r²SCAN predicts that trigonal ThY2O4ClF in P-3m1, trigonal has a magnetic moment of 0.00 μ_B/atom.
r²SCAN predicts that Mg5CdSn6As12 in I-4 has a magnetic moment of 0.00 μ_B/atom.
r²SCAN+rVV10 gives orthorhombic Bi3SbSe6 in Pmc21, orthorhombic a magnetic moment of 0.00 μ_B/atom.
r²SCAN predicts that hexagonal Ti3AsS3 in P63/m, hexagonal (remark: the magnetic order is undecided) has a magnetic moment of 0.00 μ_B/atom.